## monoclinic BiSbAs2 (No. 6)
optB86b-vdW results
DOS within ~0.4 eV of EF: 0.165 states/eV per atom

## MnRhIrSi (F-43m)
optPBE-vdW results
DOS within ~0.4 eV of EF: 0.609 states/eV per atom
spin polarisation near the Fermi level: -18.98 %
largest local magnetic moment (spin contribution): 3.588 μ_B

## hexagonal Ti3Se4 (No. 176), I atom occupying a Se lattice site (4-fold site), substituted fraction x = 1/16
GFN1-xTB (tight binding) results
DOS within ~0.4 eV of EF: 2.911 states/eV per atom

## Si11C (P3m1), As substituting for Si (site 4 of 11), 9.09% As
GFN1-xTB (tight binding) results
DOS within ~0.4 eV of EF: 0.386 states/eV per atom

## monoclinic CuZnGa2In2O8 (No. 6)
LDA results
DOS within ~0.4 eV of EF: 0.174 states/eV per atom
spin polarisation near the Fermi level: -72.41 %
largest local magnetic moment (spin contribution): 0.602 μ_B

## WNbS4 (P-6m2), neutral W vacancy, 24-atom cell
LDA results
DOS within ~0.4 eV of EF: 0.664 states/eV per atom

## monoclinic Cr5Te4Se4 (No. 12), I atom occupying a Te lattice site, substituted fraction x = 1/8
HSE06 results
DOS within ~0.4 eV of EF: 0.191 states/eV per atom
spin polarisation near the Fermi level: 48.11 %
total magnetic moment per cell: 29.31 μ_B
largest local magnetic moment (spin contribution): 3.384 μ_B

## tetragonal Al2Pt3Mn (No. 123)
PBEsol results
DOS within ~0.4 eV of EF: 0.325 states/eV per atom
largest local magnetic moment (spin contribution): 3.700 μ_B

## tetragonal Al3TiHf12 (No. 123), neutral Hf self-interstitial, 32 atoms per supercell
PBEsol results
DOS within ~0.4 eV of EF: 0.933 states/eV per atom

## monoclinic Ga2V6CN (No. 12)
mBEEF results
DOS within ~0.4 eV of EF: 0.686 states/eV per atom

## Cr (Pm-3n), Sc substituting for Cr (12-fold site), 1 in 32
mBEEF results
DOS within ~0.4 eV of EF: 0.823 states/eV per atom

## trigonal ordered MoVS2.5Te1.5 (No. 156)
r²SCAN+rVV10 results
DOS within ~0.4 eV of EF: 0.313 states/eV per atom
spin polarisation near the Fermi level: -3.35 %
largest local magnetic moment (spin contribution): 1.143 μ_B